Simulation summary

| Compound | Space group | System | Functional | Remark | Result |
|---|---|---|---|---|---|
| TaCo2Al | Fm-3m | Sn substituting for Al, 1 in 8 | PBEsol | - | density of electronic states g(E) within roughly 0.4 eV on either side of the Fermi level 0.591 states/eV per atom; spin polarization near EF -18.00 %; total spin moment per cell 15.87 μ_B; highest spin magnetic moment among all atomic sites 1.004 μ_B |
| LaOSn | P4/nmm | - | r2SCAN | - | density of electronic states g(E) within roughly 0.4 eV on either side of the Fermi level 0.229 states/eV per atom |
| Cu6LaNi6 | C2/m | neutral nickel vacancy defect (10-fold site), supercell of 26 atoms | HSE06 | - | density of electronic states g(E) within roughly 0.4 eV on either side of the Fermi level 0.397 states/eV per atom |
| Nb10Ti | C2/m | - | HISS | - | density of electronic states g(E) within roughly 0.4 eV on either side of the Fermi level 1.169 states/eV per atom |
| AuCTi3 | Cmcm | neutral gold vacancy defect, supercell of 30 atoms | r2SCAN+SOC | - | density of electronic states g(E) within roughly 0.4 eV on either side of the Fermi level 0.720 states/eV per atom |
| Zr2Ag | I4/mmm | - | optB88-vdW | - | density of electronic states g(E) within roughly 0.4 eV on either side of the Fermi level 0.815 states/eV per atom |
| IrNiSe4 | C2/m | chlorine substituting for selenium (next to 2 Ir and 1 Ni), site fraction 1/24 | rev-vdW-DF2 | - | density of electronic states g(E) within roughly 0.4 eV on either side of the Fermi level 0.453 states/eV per atom |
| Ba3MoO9Ti2 | P-3m1 | - | r2SCAN+rVV10 | - | density of electronic states g(E) within roughly 0.4 eV on either side of the Fermi level 0.283 states/eV per atom |
| GaIn2Mg6 | P-62m | - | r2SCAN | doubtful | density of electronic states g(E) within roughly 0.4 eV on either side of the Fermi level 0.289 states/eV per atom |
| 2Ha-Se2Ta | - | calcium substituting for tantalum, site fraction 1/8 | optB88-vdW | - | density of electronic states g(E) within roughly 0.4 eV on either side of the Fermi level 0.605 states/eV per atom |
| Al3Cu2Ni | P4/mmm | cobalt substituting for copper, site fraction 1/8 | PBEsol | - | density of electronic states g(E) within roughly 0.4 eV on either side of the Fermi level 0.270 states/eV per atom |
| AsMnRu2 | Fm-3m | iron substituting for ruthenium, site fraction 1/16 | PBEsol | - | density of electronic states g(E) within roughly 0.4 eV on either side of the Fermi level 0.594 states/eV per atom; spin polarization near EF 77.64 %; total spin moment per cell 31.69 μ_B; highest spin magnetic moment among all atomic sites 3.245 μ_B |
| Ba6RhSb2 | P31m | neutral native rhodium interstitial, supercell of 27 atoms | SOGGA | - | density of electronic states g(E) within roughly 0.4 eV on either side of the Fermi level 0.700 states/eV per atom |
| C3MoNTi3 | R3m | fluorine substituting for carbon (site 1 of 3), site fraction 1/12 | PBEsol | - | density of electronic states g(E) within roughly 0.4 eV on either side of the Fermi level 0.356 states/eV per atom |
| WRu4Al3 | I4/mmm | Cd substituting for Al (site 1 of 2), 1 in 12 | r2SCAN | - | density of electronic states g(E) within roughly 0.4 eV on either side of the Fermi level 0.398 states/eV per atom |
| Fe4H4TiZr3 | Fmm2 | - | PBEsol+SOC | - | density of electronic states g(E) within roughly 0.4 eV on either side of the Fermi level 0.596 states/eV per atom; highest spin magnetic moment among all atomic sites 1.284 μ_B; largest single-atom μ_orb (magnitude) 0.036 μ_B |
| AlNb6Pt | Pm-3 | tin substituting for aluminum, site fraction 1/4 | OFR2 | - | density of electronic states g(E) within roughly 0.4 eV on either side of the Fermi level 1.149 states/eV per atom |
| AlCu3 | I4/mmm | palladium substituting for copper (site 2 of 2), with 16.7% palladium | AM05 | - | density of electronic states g(E) within roughly 0.4 eV on either side of the Fermi level 0.317 states/eV per atom |
| Ag2InLa5 | I4/mcm | neutral lanthanum vacancy defect (14-fold site), supercell of 32 atoms | HSE06 | - | density of electronic states g(E) within roughly 0.4 eV on either side of the Fermi level 0.995 states/eV per atom |
| Al3GaPd4 | R3 | neutral palladium vacancy defect (13-fold site), supercell of 32 atoms | r2SCAN | - | density of electronic states g(E) within roughly 0.4 eV on either side of the Fermi level 0.278 states/eV per atom |
| Nb6Zn7 | R-3m | gallium substituting for zinc (6-fold site), site fraction 1/28 | r2SCAN | - | density of electronic states g(E) within roughly 0.4 eV on either side of the Fermi level 0.574 states/eV per atom |
| C4Mo2TaW | P3m1 | neutral carbon vacancy defect (next to 6 Mo), supercell of 32 atoms | PBEsol | - | density of electronic states g(E) within roughly 0.4 eV on either side of the Fermi level 0.368 states/eV per atom |
| PtSn3Sr | Fmm2 | - | r2SCAN | - | density of electronic states g(E) within roughly 0.4 eV on either side of the Fermi level 0.315 states/eV per atom |
| NiRuSc2 | P4/mmm | - | N12 | - | density of electronic states g(E) within roughly 0.4 eV on either side of the Fermi level 0.451 states/eV per atom |